Computed values

DFT-HSE06 predicts that CsCuHfSe3 (Cmcm) (elements: metals) has a minimum swap energy ΔE_swap over pairs of unlike atoms of 1.87 eV.
r2SCAN+rVV10 gives ThOs2P2 (P4/nmm) (elements: metals) a minimum swap energy ΔE_swap over pairs of unlike atoms of 6.12 eV.
DFT-r2SCAN gives In8S7Se15W7 (#146) (elements: metals) a minimum swap energy ΔE_swap over pairs of unlike atoms of 8.80 eV.
DFT-r2SCAN predicts that Hf5Si3 (#193) (elements: metals) (remark: another defect is cheaper) has a minimum swap energy ΔE_swap over pairs of unlike atoms of 4.82 eV.
DFT-r2SCAN gives Heusler Co2FeSi (elements: metals) a minimum swap energy ΔE_swap over pairs of unlike atoms of 0.66 eV.
DFT-r2SCAN predicts that IrPTi (#216) (elements: metals) (remark: another defect is cheaper) has a minimum swap energy ΔE_swap over pairs of unlike atoms of 7.46 eV.
DFT-PBEsol gives MgRuSi2Sr (#129) (elements: metals) a minimum swap energy ΔE_swap over pairs of unlike atoms of 1.16 eV.
DFT-r2SCAN gives Cu3Au-type MnNi3 (elements: metals) a minimum swap energy ΔE_swap over pairs of unlike atoms of 1.05 eV.